At the SevenNet-l3i5+D3(BJ) (machine-learned potential) level, GaAlAg₂S₄ (space group I-4, no. 82) shows a formation energy from the elements of -0.70 eV atom⁻¹.
At the DFT-LDA level, Zn₂SiO₄-V (remark: doubtful: it includes the strain energy of another functional's geometry) shows a formation energy from the elements of -2.23 eV atom⁻¹. Measurements on Zn2SiO4 (willemite, R-3) find a formation enthalpy of -1644 kJ/mol, or -2.434 eV/atom (298 K).
At the PBEsol0 level, Ca2ZrPbO6 (space group R3) shows a calculated width of the largest electronic gap close to E_F of 4.842 eV and a calculated energy gap between occupied and unoccupied states of 4.842 eV.
At the r2SCAN meta-GGA level, Ba substituting for Th in ThRh4B4 (space group P42/nmc) (1 in 4) shows a substitutional energy of 2.86 eV.
At the HSE06 hybrid DFT level, the CoSrGe₂ (11-20) surface (space group R-3m, no. 166) (4.0 Å thin film) shows a density of states N(E) averaged over approximately E_F ± 0.2 eV of 0.406 states/eV per atom and a largest single-site spin moment (m_max) of 1.859 μ_B.
At the HISS level, a neutral O-site vacancy (V_O) (4-fold site) in MnBaS₂O₈ (space group P321, no. 150) (supercell size: 36 atoms) shows a calculated width of the largest electronic gap close to E_F of 6.470 eV, a calculated energy gap between occupied and unoccupied states of 6.470 eV, a net spin magnetization integrated over the cell of 15 μ_B and a largest single-site spin moment (m_max) of 4.468 μ_B.
According to DFT (PBEsol), a substitutional Sn impurity at the Co site (Sn_Co) in C15 Co₂Ti (space group Fd-3m, no. 227) (sublattice concentration 1/16) has a density of states N(E) averaged over approximately E_F ± 0.4 eV of 1.397 states/eV per atom.
At the DFT (PBEsol) level, Cu substituting for Zn in K4ZnSb2 (space group R-3m) (1 in 4) shows a net spin magnetization integrated over the cell of 1 μ_B and a largest single-site spin moment (m_max) of 0.100 μ_B.
According to HSE06 hybrid DFT, Mg2Cu3Ga (space group P63/mmc) has a formation energy from the elements of -0.24 eV atom⁻¹.
According to r2SCAN meta-GGA, N substituting for O in Cs3AuO (space group P63/mmc) (1 in 6) has a net spin magnetization integrated over the cell of 0.998 μ_B and a largest single-site spin moment (m_max) of 0.648 μ_B.
At the r2SCAN meta-GGA level, W substituting for Ta (15-fold site) in Ta7Ni6 (space group R-3m) (1 in 28) shows an a of 4.889 angstrom, a cell parameter along the c axis of 26.77 angstrom, a ⟨d⟩ from the doped site to its 15 NNs of 2.904 angstrom and a change in average atomic volume of -0.294 %.
According to MGGAC, the PtB (11-20) surface (space group P-3m1, no. 164) (7.7 Å thin film) has a density of states N(E) averaged over approximately E_F ± 0.2 eV of 0.222 states/eV per atom.
According to rVV10, In₁₂Se₁₅S (space group R3m, no. 160) has a density of states N(E) averaged over approximately E_F ± 0.4 eV of 0.208 states/eV per atom.
At the r2SCAN meta-GGA level, the (0001) surface of Ag4In (space group R-3m) (11.7 Å film) shows an average nearest-neighbor distance of 2.894 angstrom, an extent of the slab's atomic coordinates along the surface normal of 9.498 angstrom and a shortest interatomic distance of 2.864 angstrom.
At the HSEsol level, the Cu₂AgAu₂Pd₂ (001) surface (space group C2/m, no. 12) (17.7 Å thin film) shows a calculated E_g of 0.00 eV.
According to r2SCAN meta-GGA, a substitutional In impurity at the Zn site (In_Zn) in ZnSr₂Te₂F₂ (space group P-4m2, no. 115) (sublattice concentration 1/4) has a substitutional energy of 1.20 eV.